Relaxed structures from a DFT study of the etch step *TiF + HF(g) → *TiF-F + H (on 1 O) (HF splitting its H-F bond; once the site has reacted with 1 HF) on bare rutile TiO2(110)

They can include metastable forms and reference structures, such as a clean host or a free molecule. Learned potentials proposed many of the starting structures, and made any amorphous part.

A slab (FH13O78Ti36), relaxed in r2SCAN+rVV10 with the first 54 atoms held:
128
Lattice="10.9719 0 0 3.3121 10.4601 0 0 0 22.5" pbc="T T F"
H 0.693 0.504 6
H 3.074 2.247 6
H 5.455 3.991 6
H 7.835 5.734 6
H 10.216 7.477 6
H 12.597 9.221 6
H 6.201 1.511 6.433
O 2.484 1.582 6.391
O 4.865 3.325 6.391
H 8.581 3.255 6.433
H 10.962 4.998 6.433
O 7.245 5.068 6.391
H 2.371 6.741 6.433
O 9.626 6.812 6.391
H 4.751 8.485 6.433
O 12.007 8.555 6.391
H 7.132 10.228 6.433
O 3.415 10.299 6.391
O 6.676 0.872 7.001
O 9.057 2.615 7.001
O 11.438 4.358 7.001
O 2.846 6.102 7.001
O 5.227 7.845 7.001
O 7.608 9.588 7.001
Ti 0 0 8.27
Ti 5.486 0 8.27
O 9.032 0.152 8.27
O 4.321 1.591 8.27
Ti 2.381 1.743 8.27
Ti 7.867 1.743 8.27
O 11.413 1.895 8.27
O 6.701 3.335 8.27
Ti 4.761 3.487 8.27
Ti 10.247 3.487 8.27
O 2.821 3.639 8.27
O 9.082 5.078 8.27
Ti 1.656 5.23 8.27
Ti 7.142 5.23 8.27
O 5.202 5.382 8.27
O 11.463 6.821 8.27
Ti 4.037 6.973 8.27
Ti 9.523 6.973 8.27
O 7.583 7.125 8.27
O 2.871 8.565 8.27
Ti 6.417 8.717 8.27
Ti 11.903 8.717 8.27
O 9.963 8.869 8.27
O 5.252 10.308 8.27
O 6.676 0.872 9.538
O 9.057 2.615 9.538
O 11.438 4.358 9.538
O 2.846 6.102 9.538
O 5.227 7.845 9.538
O 7.608 9.588 9.538
O 2.386 1.72 10.3
O 4.785 3.473 10.294
O 7.166 5.214 10.305
O 9.544 6.958 10.294
O 11.94 8.717 10.299
O 3.332 10.45 10.317
Ti 3.552 2.585 11.415
Ti 10.763 7.868 11.414
O 2.431 4.187 11.533
Ti 5.964 4.341 11.466
O 4.81 5.917 11.531
Ti 8.362 6.096 11.466
O 7.201 7.668 11.531
O 9.569 9.414 11.532
O 8.631 0.702 11.561
Ti 1.153 0.822 11.57
O 4.737 1.021 11.553
O 11.02 2.452 11.561
O 7.118 2.771 11.563
O 9.503 4.518 11.563
Ti 2.855 6.094 11.604
O 11.891 6.26 11.553
O 3.293 7.988 11.57
Ti 7.62 9.586 11.604
Ti 13.173 9.617 11.571
O 5.685 9.739 11.57
Ti 6.694 0.861 11.676
Ti 9.072 2.602 11.679
Ti 11.451 4.347 11.676
Ti 5.252 7.823 11.692
O 2.408 1.761 12.826
O 4.776 3.48 12.835
O 7.153 5.229 12.841
O 9.538 6.967 12.835
O 11.892 8.707 12.826
O 3.328 10.452 12.854
O 6.679 0.854 13.535
O 9.067 2.613 13.534
O 11.463 4.358 13.534
O 2.881 6.069 13.516
O 5.278 7.787 13.523
O 7.639 9.554 13.516
Ti 2.392 1.73 14.615
Ti 4.778 3.465 14.622
Ti 7.15 5.232 14.634
Ti 9.551 6.96 14.622
Ti 11.926 8.711 14.615
O 9.054 0.087 14.933
O 4.319 1.621 14.944
O 11.48 1.863 14.933
O 11.447 6.84 14.945
Ti 3.962 6.885 14.883
O 2.845 8.539 14.86
Ti 6.537 8.77 14.884
O 5.296 10.335 14.861
Ti 5.547 0.011 15.004
Ti 7.893 1.744 15.003
O 6.692 3.369 14.96
Ti 10.25 3.47 15.003
O 2.874 3.593 14.961
O 9.064 5.106 14.961
Ti 12.61 5.184 15.004
O 5.246 5.345 14.962
O 7.617 7.081 14.961
O 10.003 8.814 14.961
Ti 3.338 10.439 15.044
O 6.703 0.867 16.082
O 9.087 2.586 16.077
O 11.445 4.341 16.082
O 2.862 6.102 16.05
O 5.206 7.885 16.107
O 7.614 9.582 16.05
H 4.837 8.387 16.845
F 3.448 10.287 16.815

A slab (FH13O78Ti36), relaxed in r2SCAN+rVV10 with the first 54 atoms held:
128
Lattice="10.9719 0 0 3.3121 10.4601 0 0 0 27.5" pbc="T T F"
H 0.693 0.504 6
H 3.074 2.247 6
H 5.455 3.991 6
H 7.835 5.734 6
H 10.216 7.477 6
H 12.597 9.221 6
H 6.201 1.511 6.433
O 2.484 1.582 6.391
O 4.865 3.325 6.391
H 8.581 3.255 6.433
H 10.962 4.998 6.433
O 7.245 5.068 6.391
H 2.371 6.741 6.433
O 9.626 6.812 6.391
H 4.751 8.485 6.433
O 12.007 8.555 6.391
H 7.132 10.228 6.433
O 3.415 10.299 6.391
O 6.676 0.872 7.001
O 9.057 2.615 7.001
O 11.438 4.358 7.001
O 2.846 6.102 7.001
O 5.227 7.845 7.001
O 7.608 9.588 7.001
Ti 0 0 8.27
Ti 5.486 0 8.27
O 9.032 0.152 8.27
O 4.321 1.591 8.27
Ti 2.381 1.743 8.27
Ti 7.867 1.743 8.27
O 11.413 1.895 8.27
O 6.701 3.335 8.27
Ti 4.761 3.487 8.27
Ti 10.247 3.487 8.27
O 2.821 3.639 8.27
O 9.082 5.078 8.27
Ti 1.656 5.23 8.27
Ti 7.142 5.23 8.27
O 5.202 5.382 8.27
O 11.463 6.821 8.27
Ti 4.037 6.973 8.27
Ti 9.523 6.973 8.27
O 7.583 7.125 8.27
O 2.871 8.565 8.27
Ti 6.417 8.717 8.27
Ti 11.903 8.717 8.27
O 9.963 8.869 8.27
O 5.252 10.308 8.27
O 6.676 0.872 9.538
O 9.057 2.615 9.538
O 11.438 4.358 9.538
O 2.846 6.102 9.538
O 5.227 7.845 9.538
O 7.608 9.588 9.538
O 2.386 1.719 10.3
O 4.785 3.472 10.294
O 7.166 5.213 10.305
O 9.545 6.958 10.294
O 11.94 8.716 10.299
O 3.332 10.45 10.317
Ti 3.555 2.58 11.414
Ti 10.767 7.863 11.415
O 2.431 4.186 11.532
Ti 5.968 4.336 11.466
O 4.811 5.917 11.531
Ti 8.364 6.093 11.466
O 7.202 7.668 11.53
O 9.57 9.413 11.532
O 8.631 0.702 11.561
Ti 1.156 0.816 11.572
O 4.737 1.02 11.552
O 11.02 2.451 11.561
O 7.119 2.771 11.563
O 9.504 4.518 11.563
Ti 2.859 6.088 11.605
O 11.892 6.259 11.553
O 3.294 7.988 11.57
Ti 7.625 9.581 11.604
Ti 13.175 9.613 11.57
O 5.686 9.739 11.57
Ti 6.696 0.859 11.676
Ti 9.076 2.598 11.679
Ti 11.453 4.345 11.676
Ti 5.253 7.821 11.692
O 2.407 1.761 12.826
O 4.777 3.48 12.835
O 7.154 5.229 12.84
O 9.539 6.967 12.835
O 11.892 8.707 12.826
O 3.329 10.452 12.854
O 6.681 0.852 13.534
O 9.068 2.612 13.535
O 11.465 4.356 13.535
O 2.882 6.068 13.517
O 5.278 7.787 13.523
O 7.64 9.552 13.516
Ti 2.394 1.73 14.616
Ti 4.78 3.463 14.621
Ti 7.151 5.232 14.634
Ti 9.552 6.958 14.621
Ti 11.927 8.711 14.615
O 9.055 0.086 14.934
O 4.32 1.619 14.942
O 11.48 1.862 14.934
O 11.448 6.839 14.943
Ti 3.964 6.883 14.884
O 2.845 8.538 14.86
Ti 6.538 8.769 14.884
O 5.297 10.334 14.86
Ti 5.55 0.009 15.004
Ti 7.895 1.743 15.003
O 6.693 3.368 14.96
Ti 10.252 3.469 15.003
O 2.875 3.592 14.962
O 9.065 5.105 14.96
Ti 12.611 5.185 15.005
O 5.247 5.344 14.962
O 7.618 7.08 14.961
O 10.004 8.813 14.962
Ti 3.341 10.437 15.045
O 6.703 0.868 16.082
O 9.087 2.587 16.077
O 11.446 4.341 16.082
O 2.864 6.102 16.051
O 5.21 7.882 16.108
O 7.614 9.581 16.051
F 3.449 10.286 16.816
H 4.846 8.377 16.853

A slab (F2H14O78Ti36), relaxed in r2SCAN+rVV10 with the first 54 atoms held:
130
Lattice="10.9719 0 0 3.3121 10.4601 0 0 0 27.5" pbc="T T F"
H 0.693 0.504 6
H 3.074 2.247 6
H 5.455 3.991 6
H 7.835 5.734 6
H 10.216 7.477 6
H 12.597 9.221 6
H 6.201 1.511 6.433
O 2.484 1.582 6.391
O 4.865 3.325 6.391
H 8.581 3.255 6.433
H 10.962 4.998 6.433
O 7.245 5.068 6.391
H 2.371 6.741 6.433
O 9.626 6.812 6.391
H 4.751 8.485 6.433
O 12.007 8.555 6.391
H 7.132 10.228 6.433
O 3.415 10.299 6.391
O 6.676 0.872 7.001
O 9.057 2.615 7.001
O 11.438 4.358 7.001
O 2.846 6.102 7.001
O 5.227 7.845 7.001
O 7.608 9.588 7.001
Ti 0 0 8.27
Ti 5.486 0 8.27
O 9.032 0.152 8.27
O 4.321 1.591 8.27
Ti 2.381 1.743 8.27
Ti 7.867 1.743 8.27
O 11.413 1.895 8.27
O 6.701 3.335 8.27
Ti 4.761 3.487 8.27
Ti 10.247 3.487 8.27
O 2.821 3.639 8.27
O 9.082 5.078 8.27
Ti 1.656 5.23 8.27
Ti 7.142 5.23 8.27
O 5.202 5.382 8.27
O 11.463 6.821 8.27
Ti 4.037 6.973 8.27
Ti 9.523 6.973 8.27
O 7.583 7.125 8.27
O 2.871 8.565 8.27
Ti 6.417 8.717 8.27
Ti 11.903 8.717 8.27
O 9.963 8.869 8.27
O 5.252 10.308 8.27
O 6.676 0.872 9.538
O 9.057 2.615 9.538
O 11.438 4.358 9.538
O 2.846 6.102 9.538
O 5.227 7.845 9.538
O 7.608 9.588 9.538
O 0.034 0.002 10.321
O 2.382 1.718 10.315
O 4.775 3.465 10.296
O 7.166 5.213 10.299
O 9.545 6.958 10.296
O 11.937 8.714 10.299
Ti 5.95 4.337 11.448
Ti 10.752 7.865 11.431
Ti 3.539 2.582 11.462
O 2.43 4.191 11.537
O 4.807 5.916 11.522
Ti 8.352 6.096 11.462
O 11.891 6.263 11.547
O 7.2 7.667 11.524
O 9.574 9.412 11.526
Ti 13.164 9.618 11.511
O 8.635 0.701 11.551
Ti 1.186 0.854 11.595
O 4.741 1.018 11.556
O 11.019 2.449 11.574
O 7.116 2.768 11.554
O 9.503 4.518 11.556
Ti 2.854 6.095 11.605
O 3.294 7.992 11.558
Ti 7.622 9.586 11.6
O 5.684 9.739 11.58
Ti 6.693 0.865 11.676
Ti 9.067 2.606 11.674
Ti 11.447 4.355 11.675
Ti 5.248 7.825 11.685
O 4.784 3.487 12.83
O 7.152 5.227 12.835
O 9.539 6.968 12.835
O 11.899 8.705 12.83
O 2.416 1.766 12.853
O 3.31 10.438 12.859
O 6.689 0.849 13.533
O 9.044 2.62 13.526
O 11.457 4.381 13.527
O 2.879 6.085 13.517
O 5.273 7.769 13.515
O 7.663 9.539 13.506
Ti 4.78 3.464 14.618
Ti 7.15 5.233 14.626
Ti 9.542 6.955 14.624
Ti 11.914 8.704 14.616
Ti 2.394 1.732 14.725
O 5.284 10.306 14.745
O 11.445 1.861 14.814
O 9.055 0.086 14.93
O 4.341 1.626 14.912
O 2.884 3.608 14.934
Ti 3.969 6.876 14.889
O 2.844 8.547 14.893
Ti 6.528 8.777 14.856
Ti 3.324 10.43 14.852
Ti 5.546 0.009 15.001
Ti 7.886 1.75 15.004
O 6.695 3.372 14.962
Ti 10.252 3.461 14.984
O 9.064 5.106 14.956
Ti 12.606 5.188 15.002
O 5.249 5.348 14.965
O 11.443 6.838 14.952
O 7.617 7.081 14.955
O 10.003 8.812 14.97
O 7.59 9.598 16.034
O 6.699 0.867 16.082
O 9.095 2.583 16.069
O 11.454 4.316 16.071
O 2.861 6.1 16.052
O 5.212 7.89 16.1
F 0.326 0.015 16.753
F 2.177 1.508 16.843
H 4.84 8.401 16.829
H 1.389 0.896 16.947

A slab (F2H14O78Ti36), relaxed in r2SCAN+rVV10 with the first 54 atoms held:
130
Lattice="10.9719 0 0 3.3121 10.4601 0 0 0 27.5" pbc="T T F"
H 0.693 0.504 6
H 3.074 2.247 6
H 5.455 3.991 6
H 7.835 5.734 6
H 10.216 7.477 6
H 12.597 9.221 6
H 6.201 1.511 6.433
O 2.484 1.582 6.391
O 4.865 3.325 6.391
H 8.581 3.255 6.433
H 10.962 4.998 6.433
O 7.245 5.068 6.391
H 2.371 6.741 6.433
O 9.626 6.812 6.391
H 4.751 8.485 6.433
O 12.007 8.555 6.391
H 7.132 10.228 6.433
O 3.415 10.299 6.391
O 6.676 0.872 7.001
O 9.057 2.615 7.001
O 11.438 4.358 7.001
O 2.846 6.102 7.001
O 5.227 7.845 7.001
O 7.608 9.588 7.001
Ti 0 0 8.27
Ti 5.486 0 8.27
O 9.032 0.152 8.27
O 4.321 1.591 8.27
Ti 2.381 1.743 8.27
Ti 7.867 1.743 8.27
O 11.413 1.895 8.27
O 6.701 3.335 8.27
Ti 4.761 3.487 8.27
Ti 10.247 3.487 8.27
O 2.821 3.639 8.27
O 9.082 5.078 8.27
Ti 1.656 5.23 8.27
Ti 7.142 5.23 8.27
O 5.202 5.382 8.27
O 11.463 6.821 8.27
Ti 4.037 6.973 8.27
Ti 9.523 6.973 8.27
O 7.583 7.125 8.27
O 2.871 8.565 8.27
Ti 6.417 8.717 8.27
Ti 11.903 8.717 8.27
O 9.963 8.869 8.27
O 5.252 10.308 8.27
O 6.676 0.872 9.538
O 9.057 2.615 9.538
O 11.438 4.358 9.538
O 2.846 6.102 9.538
O 5.227 7.845 9.538
O 7.608 9.588 9.538
O 2.387 1.719 10.299
O 4.785 3.472 10.294
O 7.166 5.214 10.305
O 9.545 6.958 10.294
O 11.94 8.715 10.299
O 3.332 10.449 10.316
Ti 3.544 2.594 11.416
Ti 10.755 7.881 11.415
O 2.43 4.186 11.532
Ti 5.959 4.347 11.466
O 4.811 5.918 11.532
Ti 8.358 6.102 11.466
O 7.201 7.668 11.531
O 9.571 9.415 11.531
O 8.63 0.701 11.558
Ti 1.148 0.826 11.571
O 4.738 1.02 11.553
O 11.021 2.452 11.559
O 7.118 2.77 11.561
O 9.504 4.518 11.561
Ti 2.844 6.102 11.605
O 11.892 6.259 11.553
O 3.294 7.987 11.57
Ti 7.61 9.594 11.604
Ti 13.169 9.623 11.572
O 5.686 9.738 11.569
Ti 6.69 0.866 11.67
Ti 9.068 2.605 11.679
Ti 11.445 4.35 11.67
Ti 5.249 7.819 11.692
O 2.408 1.76 12.826
O 4.776 3.48 12.835
O 7.154 5.228 12.84
O 9.538 6.967 12.835
O 11.892 8.706 12.826
O 3.328 10.453 12.849
O 6.684 0.855 13.533
O 9.066 2.614 13.531
O 11.462 4.354 13.533
O 2.88 6.068 13.518
O 5.277 7.788 13.525
O 7.641 9.554 13.518
Ti 2.39 1.728 14.617
Ti 4.777 3.465 14.622
Ti 7.151 5.228 14.635
Ti 9.551 6.958 14.622
Ti 11.923 8.711 14.617
O 9.054 0.087 14.928
O 4.321 1.619 14.942
O 11.479 1.863 14.927
O 11.448 6.837 14.941
Ti 3.963 6.886 14.886
O 2.844 8.538 14.859
Ti 6.534 8.766 14.884
O 5.297 10.334 14.859
Ti 5.538 0.007 15.003
Ti 7.881 1.733 14.99
O 6.695 3.366 14.956
Ti 10.262 3.475 14.989
O 2.873 3.593 14.959
O 9.065 5.101 14.955
Ti 1.643 5.186 15.003
O 5.247 5.342 14.959
O 7.619 7.078 14.959
O 10.003 8.813 14.959
Ti 3.339 10.433 15.052
O 2.864 6.101 16.05
O 7.614 9.579 16.05
O 6.705 0.868 16.076
O 9.092 2.577 16.079
O 11.442 4.337 16.075
O 5.21 7.88 16.106
F 3.44 10.298 16.813
H 4.873 8.341 16.885
H 9.403 2.149 17.718
F 9.578 1.907 18.607

A slab (F2H14O78Ti36), relaxed in r2SCAN+rVV10 with the first 54 atoms held:
130
Lattice="10.9719 0 0 3.3121 10.4601 0 0 0 27.5" pbc="T T F"
H 0.693 0.504 6
H 3.074 2.247 6
H 5.455 3.991 6
H 7.835 5.734 6
H 10.216 7.477 6
H 12.597 9.221 6
H 6.201 1.511 6.433
O 2.484 1.582 6.391
O 4.865 3.325 6.391
H 8.581 3.255 6.433
H 10.962 4.998 6.433
O 7.245 5.068 6.391
H 2.371 6.741 6.433
O 9.626 6.812 6.391
H 4.751 8.485 6.433
O 12.007 8.555 6.391
H 7.132 10.228 6.433
O 3.415 10.299 6.391
O 6.676 0.872 7.001
O 9.057 2.615 7.001
O 11.438 4.358 7.001
O 2.846 6.102 7.001
O 5.227 7.845 7.001
O 7.608 9.588 7.001
Ti 0 0 8.27
Ti 5.486 0 8.27
O 9.032 0.152 8.27
O 4.321 1.591 8.27
Ti 2.381 1.743 8.27
Ti 7.867 1.743 8.27
O 11.413 1.895 8.27
O 6.701 3.335 8.27
Ti 4.761 3.487 8.27
Ti 10.247 3.487 8.27
O 2.821 3.639 8.27
O 9.082 5.078 8.27
Ti 1.656 5.23 8.27
Ti 7.142 5.23 8.27
O 5.202 5.382 8.27
O 11.463 6.821 8.27
Ti 4.037 6.973 8.27
Ti 9.523 6.973 8.27
O 7.583 7.125 8.27
O 2.871 8.565 8.27
Ti 6.417 8.717 8.27
Ti 11.903 8.717 8.27
O 9.963 8.869 8.27
O 5.252 10.308 8.27
O 6.676 0.872 9.538
O 9.057 2.615 9.538
O 11.438 4.358 9.538
O 2.846 6.102 9.538
O 5.227 7.845 9.538
O 7.608 9.588 9.538
O 2.4 1.732 10.293
O 4.774 3.47 10.298
O 7.162 5.219 10.304
O 9.551 6.968 10.297
O 11.924 8.707 10.293
O 3.333 10.45 10.285
Ti 3.538 2.576 11.428
Ti 10.777 7.876 11.428
O 8.621 0.707 11.54
O 11.018 2.463 11.54
O 2.424 4.188 11.548
Ti 5.957 4.34 11.464
O 4.807 5.919 11.546
Ti 8.363 6.106 11.464
O 7.201 7.672 11.546
O 9.571 9.421 11.548
Ti 1.132 0.809 11.578
Ti 6.697 0.857 11.616
O 4.744 1.021 11.561
O 7.114 2.77 11.558
Ti 11.452 4.343 11.616
O 9.506 4.522 11.558
Ti 2.855 6.103 11.617
O 11.89 6.254 11.56
O 3.296 7.98 11.552
Ti 7.611 9.59 11.616
Ti 13.189 9.635 11.576
O 5.692 9.735 11.553
Ti 9.071 2.605 11.684
Ti 5.244 7.831 11.684
O 2.385 1.73 12.845
O 4.769 3.476 12.834
O 7.157 5.225 12.832
O 9.545 6.973 12.833
O 11.929 8.719 12.845
O 3.327 10.455 12.781
O 6.715 0.853 13.534
O 9.075 2.603 13.527
O 11.455 4.324 13.534
O 2.865 6.109 13.534
O 5.246 7.83 13.528
O 7.606 9.581 13.534
Ti 2.343 1.693 14.643
Ti 4.755 3.46 14.618
Ti 7.158 5.221 14.624
Ti 9.563 6.98 14.618
Ti 11.975 8.747 14.643
O 4.298 1.606 14.945
Ti 7.818 1.683 14.914
O 6.691 3.356 14.926
Ti 10.332 3.524 14.913
O 9.078 5.104 14.926
O 5.242 5.334 14.932
Ti 3.986 6.916 14.914
O 11.468 6.858 14.946
O 7.629 7.082 14.932
Ti 6.5 8.757 14.914
O 2.852 3.581 14.951
Ti 1.674 5.219 15.004
O 10.022 8.832 14.951
Ti 8.815 10.45 15.004
O 9.074 0.105 15.071
O 11.457 1.85 15.069
O 2.862 8.589 15.067
O 5.245 10.334 15.066
Ti 3.329 10.45 15.725
O 6.684 0.888 16.063
O 9.013 2.688 16.11
O 11.432 4.364 16.063
O 2.885 6.075 16.064
O 5.305 7.752 16.11
O 7.634 9.552 16.063
H 9.458 2.082 16.763
H 4.861 8.357 16.764
F 10.312 0.916 17.182
F 4.006 9.525 17.181
